Calculations on the yttrium indium bismuth oxide Y₂InBiO₇ in Ama2, No. 40 with r²SCAN yield a formation enthalpy of -2.5 eV atom⁻¹.
Calculations on the cesium lithium sulfide CsLiS in P6̄m2, No. 187 with PBEsol+D3(BJ) yield a formation enthalpy of -1.4 eV atom⁻¹.